First-principles data

Compound & System & Method & Remark & ΔH_rxn(298 K) [eV] \\
\hline
the reaction Ru(Me-amd)2(CO)2(g) + 2 BH3(g) → Ru(s) + 2 BH2N(C(CH3)(NCH3))(CH3)(g) + 2 CO(g) + H2(g) & Me-amd: N,N'-dimethylacetamidinate & ωB97M(2) with measured sublimation enthalpies & the same calculation in ωB97M-V missed its lab check & -1.59 \\
reaction MoO2I2(g) + 3/2 Si2H6(g) → Mo(s) + SiI2(g) + 2 SiO(g) + 9/2 H2(g) & - & CCSD(T) with measured sublimation enthalpies & - & 1.91 \\